According to r²SCAN molecular dynamics, the recoil ejection of TiCl from the surface of surface obtained by adding 8.4 Cl atoms per nm² to the bare (100) face of TiN (kick along the outward normal to the group TiCl as a whole, which has 5 Ti-N bonds to the surface and whose Ti lies 2.21 Å below the highest atom, 0.71 nm² cell at 0 K, one trajectory after a recoil of 10.87 eV) has a normal component of the TiCl kinetic energy after 89.16 fs of 4.82 eV, a normal component of the TiCl kinetic energy after 105.13 fs of 3.93 eV, a normal component of the TiCl kinetic energy after 121.13 fs of 2.99 eV, a normal component of the TiCl kinetic energy after 140.78 fs of 2.09 eV, a normal component of the TiCl kinetic energy after 166.04 fs of 1.50 eV and a normal component of the TiCl kinetic energy after 194.11 fs of 1.30 eV.